compound, space group, functional, volume per atom [Å³/atom]
CuPtNiGa, P4/nmm, DFT-HSE06, 12.9